Simulation summary

Task: estimate the HSE06@PBE result for ordered Ga0.2Al0.8As (space group I-4).
Answer: theoretical largest energy gap near the Fermi level 2.078 eV and theoretical energy gap between occupied and unoccupied states 2.078 eV

Q: What does GGA-PBEsol give for the (10-11) surface plane of KSbO3 (potassium metaantimonate) (space group R-3) (18.2 Å thick layer)?
A: The electron affinity χ is 2.32 eV.

Task: estimate the PW91 result for the (11-20) surface of BeGeAs2 (space group R3m) (3.8 Å film).
Answer: ionization potential (IP) 5.34 eV

Q: What does r2SCAN+D3(BJ) give for a neutral Te vacancy in ZnHgSTe (space group P3m1) (36-atom cell, from the pure elements) (remark: doubtful: it includes the strain energy of another functional's geometry)?
A: The E_form is 2.03 eV.

Q: What does PET-MAD-S 1.6+D3(BJ) (machine-learned potential) give for GeHfSiN4 (space group P21/m)?
A: The highest phonon frequency at q = 0 for the cell used in the calculation is 998.8 1/cm.

Q: What does vdW-DF-cx give for Se substituting for C in Ti2HfCN2 (space group I4/mmm) (1 in 5) (remark: doubtful: it includes the strain energy of another functional's geometry)?
A: The substitutional energy is 3.67 eV.

Q: What does HSE give for a freestanding sheet of BiSbTe3 (space group P2/m) (2 monolayers)?
A: The ionization potential (IP) is 4.96 eV.

Task: estimate the WC result for a slab cut parallel to the (110) plane of RhPd (approximately 8 Å thick, {100} in cubic notation).
Answer: E_vac − E_F 5.05 eV

Task: estimate the SevenNet-l3i5 (machine-learned potential) result for the ordered Mg0.5Cd0.5S(11-20) surface (space group P3m1) (12.2 Å thick layer).
Answer: surface energy σ 0.42 J m-2

Q: What does LDA give for the TiReFeCo(110) surface (space group P4mm) (6.2 Å thick layer) (remark: doubtful)?
A: The magnetic moment is 0.42 Bohr magnetons per atom.

Task: estimate the LDA result for a neutral Sn vacancy (site 1 of 2) in CuInSn2P4 (space group I-4) (32-atom cell, from the pure elements) (remark: doubtful: it includes the strain energy of another functional's geometry).
Answer: E_form 3.70 eV

Q: What does r²SCAN give for ordered Hf0.5Zr0.5O2 (space group Pc) (remark: doubtful: it includes the strain energy of another functional's geometry)?
A: The mixing enthalpy with respect to P21/c HfO2 and P21/c ZrO2 is 1.364 meV atom⁻¹.

Q: What does GGA-PBE give for the SnGe4C(11-20) surface (space group P3m1) (7.8 Å thick layer)?
A: The ionization potential (IP) is 4.40 eV.

Q: What does GGA-PBE give for a slab cut parallel to the (0001) plane of Fe3Sn (thickness ~8 Å, Ga replacing the outermost Sn atoms)?
A: The magnetic moment is 1.77 Bohr magnetons per atom.

Q: What does LDA give for the Ga2AlN3(010) surface (space group Immm) (6.2 Å thick layer)?
A: The ionization potential (IP) is 4.76 eV.

Q: What does r2SCAN+D3(BJ) give for TiBr3Cl (space group C2) (remark: doubtful: the result may have an error that comes from the set-up or the analysis)?
A: The electron effective mass m* is 4.47 m_0.

Q: What does GGA-PBEsol give for a slab cut parallel to the (110) plane of IrCoAl2 (thickness ~8 Å, Ti replacing the outermost Al atoms)?
A: The mean distance to the closest neighbouring atom is 2.493 Å, the geometric thickness (center to center of the outermost atoms) is 6.508 Å and the distance from a substituted site to the nearest host atom in the film is 2.536 Å.

Q: What does GGA-PBEsol give for the Hf4Al2CN(11-20) surface (space group P-3m1) (4.8 Å thick layer)?
A: The mean distance to the closest neighbouring atom is 2.294 Å, the film thickness measured between the outermost atomic centers is 3.109 Å and the shortest interatomic contact is 2.078 Å.

Task: estimate the GGA-PBE result for CsRbW4O12 (space group F-43m).
Answer: D(E) averaged from about 0.4 eV below to about 0.4 eV above E_F 0.500 states/eV per atom

Task: estimate the EAM (force field) result for the CoAgCu3(010) surface (space group Imm2) (7.2 Å thick layer).
Answer: surface energy σ 1.51 J m-2

Task: estimate the PBE+D3(BJ) result for ordered WS0.5Se1.5 (space group P2_1/m).
Answer: lattice parameter a 5.623 Å, lattice parameter b 3.248 Å, c 12.68 Å, theoretical density 9.128 g/cm3, mean distance to the closest neighbouring atom 2.472 Å and angle between the a and c axes of the conventional cell 90.44 degrees

Q: What does r²SCAN give for a neutral Mg vacancy (next to 12 Cu and 4 Mg) in Mg3CdCu8 (space group P-4m2) (24-atom cell)?
A: The D(E) averaged from about 0.4 eV below to about 0.4 eV above E_F is 0.344 states/eV per atom.

In experiments on SiO2 (phase not stated), the electron affinity is 0.9 eV.
Q: What does GGA-PBE give for the (110) surface of orthorhombic tridymite (SiO2) (space group C2221) (4.4 Å film)?
A: The electron affinity χ is 2.86 eV.

Task: estimate the r2SCAN+rVV10 result for a sheet of PtS2 (space group P-3m1) (1 layer).
Answer: ionization potential (IP) 6.66 eV